DFT results

r2SCAN+rVV10 with HSE06 band edges predicts that Pa-3 MgTe2(100) on Fm-3m SrS(100) has a valence band step from SrS to MgTe2 of 0.47 eV and a conduction band step from SrS to MgTe2 of -1.20 eV.

r2SCAN+rVV10 with HSE06 band edges predicts that F-43m InP(111)B on Fddd RuGa2(001) has a valence band step from RuGa2 to InP of -0.76 eV and a conduction band step from RuGa2 to InP of 0.04 eV.